Calculated properties

Gd$_3$CuO$_6$ in P-1, No. 2 was studied in r2SCAN+U, where its lowest optical vibration at Γ equals 53 cm⁻¹.
Within r2SCAN+rVV10, Li$_2$ZnS$_2$ in P3m1, No. 156 is found to have a lowest optical vibration at Γ of 113 cm⁻¹, a highest vibration at Γ, with the longitudinal shift of 496 cm⁻¹ and a mean frequency of the polar vibrations of 212 cm⁻¹.
Within r2SCAN+U, K$_{10}$Co$_4$O$_9$ in P1, No. 1 is found to have a lowest optical vibration at Γ of 44 cm⁻¹.
Mg$_3$HgTe$_4$ in P-43m, No. 215 was studied in r2SCAN+rVV10, where its lowest optical vibration at Γ equals 31 cm⁻¹, its highest vibration at Γ, with the longitudinal shift equals 285 cm⁻¹ and its mean frequency of the polar vibrations equals 55 cm⁻¹.
Within lattice dynamics at Γ (perturbation theory in HSE06+D3, with r2SCAN's k-mesh correction), InAsSe$_3$ in Cmc2$_1$, No. 36 is found to have a lowest optical vibration at Γ of 44 cm⁻¹ and a highest vibration at Γ, without the longitudinal shift of 264 cm⁻¹.
Within r2SCAN+rVV10, Na$_7$Cd$_5$ in C2/m, No. 12 is found to have a lowest optical vibration at Γ of 22 cm⁻¹ and a highest vibration at Γ, without the longitudinal shift of 179 cm⁻¹.
Zn2CoV2O8 in Cmce was studied in r2SCAN+U, where its lowest optical vibration at Γ equals 105 cm⁻¹.
Within r2SCAN+rVV10, BaMg2S3 in Immm is found to have a lowest optical vibration at Γ of 77 cm⁻¹ and a highest vibration at Γ, with the longitudinal shift of 425 cm⁻¹.
Within r2SCAN+rVV10, Ag$_2$SnSeS$_2$ in Cmc2$_1$, No. 36 is found to have a lowest optical vibration at Γ of 20 cm⁻¹, a highest vibration at Γ, with the longitudinal shift of 381 cm⁻¹ and a polar coupling factor 1/ε∞ − 1/ε0 of 0.0294.
BiCdO$_2$Cl in P2$_1$/m, No. 11 was studied in r2SCAN+D4, where its lowest optical vibration at Γ equals 70 cm⁻¹ and its highest vibration at Γ, with the longitudinal shift equals 579 cm⁻¹.
Within r2SCAN+U, NiMnSc2O6 in P21/c is found to have a lowest optical vibration at Γ of 93 cm⁻¹.
Within r2SCAN+rVV10, Sb$_2$TeS$_2$ in R3m, No. 160 is found to have a lowest optical vibration at Γ of 35 cm⁻¹, a highest vibration at Γ, with the longitudinal shift of 254 cm⁻¹ and a static permittivity across the layers of 16.73.
Within r2SCAN+U, Fe$_9$Ti$_7$O$_{24}$ in P1, No. 1 is found to have a lowest optical vibration at Γ of 115 cm⁻¹.
Within r²SCAN, RbGdZnO3 in Cmcm is found to have a lowest optical vibration at Γ of -21 cm⁻¹.
Within r2SCAN+U, CaIrO3-type Fe$_2$O$_3$ is found to have a lowest optical vibration at Γ of 82 cm⁻¹.
spiroffite (Mn$_2$Te$_3$O$_8$) was studied in r2SCAN+U, where its lowest optical vibration at Γ equals 51 cm⁻¹.
Within r²SCAN, Ca$_2$FeO$_3$Cl in P4/nmm, No. 129 is found to have a lowest optical vibration at Γ of 53 cm⁻¹.
SrAu2SiSe4 in C2221 was studied in r2SCAN+rVV10, where its lowest optical vibration at Γ equals 6 cm⁻¹ and its highest vibration at Γ, with the longitudinal shift equals 412 cm⁻¹.
Within r2SCAN+rVV10, Ba$_5$Sb$_2$O$_2$ in P4/mmm, No. 123 is found to have a lowest optical vibration at Γ of 45 cm⁻¹ and a highest vibration at Γ, with the longitudinal shift of 359 cm⁻¹.
Within r²SCAN, Ca$_{11}$Fe$_2$N$_{10}$ in Cm, No. 8 is found to have a lowest optical vibration at Γ of 49 cm⁻¹.
fresnoite-type Ba$_2$VSi$_2$O$_8$ was studied in r2SCAN+U, where its lowest optical vibration at Γ equals 49 cm⁻¹.
wurtz-stannite Cu$_2$MnSiS$_4$ was studied in r²SCAN, where its lowest optical vibration at Γ equals 61 cm⁻¹.
Within r2SCAN+U, Co(VO)$_2$(PO$_4$)$_2$ in P2$_1$/c, No. 14 is found to have a lowest optical vibration at Γ of 104 cm⁻¹.
Within r2SCAN+U, NiTa$_2$O$_6$ in P4$_2$/mnm, No. 136 is found to have a lowest optical vibration at Γ of 28 cm⁻¹.